DFT results

bare Mo(110) versus hydroxylated monoclinic ZrO2(-111), with 4.5 bridging OH per nm², initial uptake of MoO2Cl2 after the inhibitor butanal (100 Pa; a full layer wherever it stays), precursor at 10 Pa by transition-state theory on optB88-vdW//r2SCAN+rVV10 (no better than guessing on published processes) (remark: r2SCAN+rVV10 missed its lab check on sticking probabilities; first steps on ideal surfaces, not a film's selectivity; the limits are for a further step that takes 1 s or no time; this approach missed its lab check on selectivity; uptake on Mo(110) is rough; uptake on ZrO2 is rough) => lower limit of log10 of the uptake rate on Mo(110) over that on ZrO2 (550 °C) -11.2, upper limit of log10 of the uptake rate on Mo(110) over that on ZrO2 (550 °C) -9.0